Relaxed structures from a DFT study of N on O's site in amorphous Ga-Zn oxide (Ga:Zn = 1:1)

They can include metastable forms and reference structures, such as a clean host or a free molecule. Learned potentials proposed many of the starting structures, and made any amorphous part.

A periodic cell (Ga36NO89Zn36, charge -1), relaxed in HSE06:
162
Lattice="12.6413 0 0 0 12.6413 0 0 0 12.6413" pbc="T T T"
O 11.275 1.414 0.028
O 7.967 12.026 0.152
Ga 10.419 2.945 0.314
O 5.599 9.813 0.37
Zn 8.861 7.847 0.478
O 3.895 2.641 0.559
O 11.408 4.487 0.658
O 8.83 5.619 0.944
Ga 4.141 10.882 0.943
Zn 12.301 0.138 1.006
O 6.317 4.42 1.131
O 2.596 7.675 1.145
Ga 11.571 9.252 1.051
Zn 7.592 1.002 1.225
O 11.084 11.121 1.274
Zn 2.598 1.216 1.44
O 10.751 7.599 1.475
Zn 7.213 10.852 1.547
O 9.019 2.721 1.567
Zn 6.275 8.252 1.625
Ga 5.214 3.066 1.749
O 8.049 9.078 1.842
O 1.307 12.362 1.782
Ga 10.811 5.835 1.903
Ga 7.981 4.37 2.046
O 5.469 11.685 2.111
O 0.361 9.289 2.316
O 1.544 2.756 2.421
O 6.543 2.012 2.568
O 3.225 10.314 2.552
O 12.581 5.792 2.675
Zn 3.484 8.285 2.742
Ga 1.427 10.775 2.671
O 8.474 12.129 2.738
Ga 10.265 11.662 2.878
Zn 10.066 2.012 3.027
O 11.286 0.546 3.054
O 3.668 1.059 3.147
Ga 0.564 4.136 3.085
O 9.742 4.894 3.151
O 5.343 7.887 3.197
Zn 0.666 7.554 3.259
O 4.317 3.657 3.375
Zn 8.999 8.961 3.547
O 7.139 4.835 3.65
Ga 4.667 12.271 3.618
Ga 2.756 2.571 3.849
O 11.736 3.134 3.879
O 10.479 10.196 3.876
O 2.431 7.307 4.073
Ga 7.006 1.765 4.292
Zn 12.492 1.287 4.442
O 9.654 7.402 4.42
Zn 7.651 11.46 4.392
O 8.842 1.82 4.52
Ga 5.598 4.345 4.54
O 7.372 9.625 4.522
O 0.92 11.194 4.463
O 1.806 4.29 4.579
Zn 8.393 5.939 4.59
Ga 10.574 4.318 4.679
O 6.188 0.134 4.794
Ga 6.16 8.322 4.791
Ga 2.907 5.811 4.94
O 1.729 1.442 5.019
Zn 12.013 10.084 5.012
O 12.601 8.198 5.169
O 3.855 11.656 5.237
O 11.659 5.593 5.41
Ga 2.073 12.278 5.398
O 6.314 2.931 5.512
O 4.634 5.547 5.507
Ga 11.031 7.343 5.587
O 7.18 6.983 5.71
O 8.989 11.789 5.742
Ga 9.611 0.852 5.909
O 9.259 4.385 6.004
O 11.408 0.989 6.054
O 5.033 8.453 6.213
Zn 0.532 4.735 6.287
Zn 5.241 12.59 6.492
O 2.033 6.032 6.607
Zn 1.387 7.981 6.607
Zn 4.035 9.973 6.583
Zn 7.759 3.192 6.85
O 10.927 9.716 6.763
Zn 5.438 6.7 7.045
Ga 9.278 10.539 7.027
O 10.022 6.901 7.161
Ga 8.254 7.481 7.18
O 2.271 9.635 7.171
O 1.856 12.446 7.188
O 8.718 1.577 7.324
Ga 10.391 5.048 7.437
O 3.393 3.421 7.536
O 8.034 9.254 7.542
Zn 11.96 1.888 7.634
N 11.953 3.991 7.638
Zn 2.51 1.648 7.73
O 4.482 0.955 7.936
O 5.272 11.009 7.885
Ga 2.945 5.101 7.99
O 0.19 7.654 8.124
O 6.609 3.659 8.343
O 7.101 6.632 8.329
Ga 11.782 9.117 8.306
Ga 1.709 10.991 8.291
O 4.219 6.28 8.522
O 9.151 11.547 8.543
O 0.946 2.008 8.744
Zn 4.915 2.822 8.669
Zn 6.477 9.643 8.717
Ga 9.135 0.695 8.9
O 9.283 4.632 8.876
O 0.144 10.507 9.028
Ga 0.484 3.732 9.14
Ga 7.467 5.051 9.118
Ga 4.51 12.176 9.147
O 10.772 1.513 9.275
O 1.712 5.071 9.354
Zn 0.945 6.902 9.728
O 10.609 8.867 9.662
O 2.819 11.627 9.676
Zn 10.372 3.349 9.826
O 5.308 8.506 10.03
Zn 9.35 10.287 10.069
O 7.954 1.099 10.18
Ga 4.094 7.118 10.157
O 4.183 2.569 10.487
O 7.384 10.156 10.495
O 12.115 3.665 10.682
O 5.324 12.531 10.694
Zn 11.657 0.738 10.84
O 2.432 7.619 10.759
O 7.239 4.788 10.946
Zn 12.244 10.692 10.912
O 10.56 11.682 10.896
Zn 7.17 12.171 11.039
Zn 7.488 2.686 11.159
O 12.258 6.559 11.151
Ga 10.965 7.923 11.226
O 9.43 6.88 11.277
O 9.37 3.489 11.54
O 4.306 5.755 11.487
Ga 6.285 8.995 11.5
Ga 2.34 11.87 11.493
O 0.586 12.334 11.53
Zn 3.286 3.841 11.588
Ga 4.751 1.378 11.817
Ga 8.872 5.285 11.766
Ga 12.619 4.926 11.919
O 12.552 9.125 12.052
O 1.726 4.694 12.343
Zn 6.021 5.662 12.327
O 10.009 9.262 12.306
O 2.837 10.347 12.349
Zn 1.818 8.743 12.353
O 6.414 1.831 12.488
O 6.785 7.486 12.504
Zn 9.69 11.252 12.543
O 3.544 0.12 12.634
Zn 2.722 6.29 12.599

A periodic cell (Ga36O90Zn36), relaxed in r2SCAN:
162
Lattice="12.6413 0 0 0 12.6413 0 0 0 12.6413" pbc="T T T"
O 11.297 1.476 0.105
O 7.907 11.921 0.179
Ga 10.469 3.024 0.428
O 5.611 9.823 0.364
O 3.919 2.709 0.538
Zn 8.934 7.83 0.505
O 11.499 4.558 0.686
Ga 4.222 11.011 0.844
O 8.882 5.69 0.956
Zn 12.322 0.271 1.129
O 6.363 4.49 1.149
O 2.797 7.805 1.095
Ga 11.654 9.295 1.062
Zn 7.123 0.698 1.29
O 11.172 11.166 1.284
Zn 2.658 1.311 1.43
O 10.848 7.66 1.548
Zn 7.186 10.664 1.494
O 9.055 2.857 1.608
Zn 6.294 8.1 1.612
Ga 5.259 3.127 1.73
O 1.371 12.45 1.746
O 8.067 8.994 1.872
Ga 10.921 5.894 1.955
O 5.613 11.854 2.017
Ga 8.043 4.431 2.074
O 0.511 9.35 2.284
O 1.605 2.776 2.492
O 6.566 2.048 2.583
O 3.397 10.573 2.603
Ga 1.51 10.875 2.644
O 0.036 5.868 2.75
Zn 3.567 8.379 2.736
O 8.645 12.266 2.758
Zn 9.573 1.555 2.877
Ga 10.414 11.644 2.926
O 11.294 0.637 3.089
Ga 0.679 4.209 3.141
O 3.676 1.039 3.157
O 9.817 4.993 3.184
O 5.395 7.957 3.226
Zn 0.709 7.645 3.311
O 4.374 3.68 3.382
Ga 4.554 12.131 3.545
Zn 9.044 8.969 3.556
O 7.201 4.867 3.69
Ga 2.851 2.587 3.895
O 10.572 10.15 3.872
O 11.982 3.284 4.118
O 2.508 7.439 4.07
Ga 6.915 1.762 4.337
Zn 7.706 11.531 4.343
O 0.924 11.272 4.42
Zn 12.486 1.425 4.478
O 9.684 7.462 4.498
O 7.428 9.696 4.503
O 8.769 1.843 4.607
O 1.922 4.396 4.619
Ga 5.641 4.389 4.561
Zn 8.446 5.99 4.619
O 6.154 0.083 4.741
Ga 10.603 4.315 4.678
Ga 6.227 8.386 4.825
Ga 2.998 5.94 4.941
Zn 12.093 10.119 5.035
O 1.843 1.545 5.184
O 0.019 8.228 5.182
O 3.8 11.665 5.286
Ga 2.036 12.311 5.446
O 4.716 5.647 5.497
O 6.276 2.948 5.561
O 11.574 5.647 5.591
O 7.222 7.031 5.746
Ga 11.046 7.473 5.683
O 9.047 11.808 5.714
Ga 9.639 0.886 5.952
O 9.3 4.373 6.032
O 11.456 0.956 6.088
Zn 0.594 4.865 6.179
O 5.091 8.513 6.248
Zn 5.252 12.608 6.441
O 2.078 6.147 6.598
Zn 1.426 8.055 6.641
Zn 4.056 10.008 6.595
O 10.936 9.667 6.733
Zn 7.805 3.195 6.835
Ga 9.292 10.551 7.003
Zn 5.511 6.735 7.063
Ga 8.269 7.525 7.244
O 2.281 9.719 7.178
O 1.515 12.495 7.197
O 10.039 6.991 7.26
O 8.76 1.589 7.387
Zn 2.558 1.815 7.388
O 3.494 3.544 7.422
Ga 10.43 5.146 7.4
O 8.024 9.307 7.552
Zn 12.322 1.158 7.748
O 12.066 4.259 7.692
O 4.403 1.004 7.825
O 5.288 11.079 7.871
Ga 2.993 5.183 7.959
O 0.205 7.698 8.13
O 6.667 3.64 8.345
Ga 11.775 9.147 8.331
Ga 1.683 11.032 8.318
O 7.151 6.614 8.378
O 4.263 6.352 8.511
O 9.281 11.556 8.531
O 1.084 2.109 8.581
Zn 4.932 2.873 8.613
Zn 6.461 9.7 8.704
Ga 9.237 0.696 8.935
O 9.396 4.607 8.865
O 0.099 10.574 9.044
Ga 0.547 3.744 9.109
Ga 7.556 5.012 9.126
Ga 4.498 12.266 9.097
O 10.938 1.467 9.253
O 1.753 5.102 9.319
Zn 0.976 6.934 9.718
O 10.605 8.905 9.686
O 2.825 11.684 9.658
Zn 10.441 3.3 9.825
O 5.321 8.569 10.014
Zn 9.362 10.33 10.094
Ga 4.124 7.167 10.153
O 8.135 1.088 10.296
O 4.18 2.645 10.428
O 7.405 10.188 10.479
O 5.386 0.011 10.602
O 12.195 3.671 10.646
O 2.454 7.665 10.743
Zn 12.248 10.742 10.95
Zn 11.616 0.769 10.955
O 7.32 4.761 10.963
O 10.548 11.715 10.964
Zn 7.203 12.175 11.02
O 12.283 6.584 11.124
Ga 11.002 7.96 11.236
Zn 7.633 2.663 11.285
O 9.461 6.919 11.285
Zn 3.307 3.925 11.529
O 4.338 5.791 11.469
Ga 6.319 9.01 11.487
Ga 2.34 11.939 11.484
O 0.596 12.396 11.503
O 9.489 3.516 11.563
Ga 4.766 1.465 11.748
Ga 8.945 5.305 11.779
Ga 0.02 4.958 11.897
O 12.603 9.153 12.042
O 1.775 4.767 12.343
Zn 6.063 5.647 12.279
Zn 1.873 8.789 12.318
O 10.057 9.286 12.362
O 2.835 10.427 12.374
O 6.408 1.848 12.503
O 6.798 7.489 12.483
O 3.612 0.172 12.596
Zn 2.777 6.344 12.639
Zn 9.69 11.269 12.618
